Computed values

Calculations on N on O's site next to interstitial H in α-Al2O3 [R-3c] (charge +1, spin 1/2, about C1 symmetry, nucleus: Al with 5 O at 1.78 to 1.99 Å and 1 N at 2.22 Å, 2.22 Å from the atom with the most spin) with DD-PBE0 on HSE06 geometries yield a ²⁷Al C$_Q$ of 4.30 MHz and a site spin magnetisation (Voronoi-cell integration) of 0.009 electrons.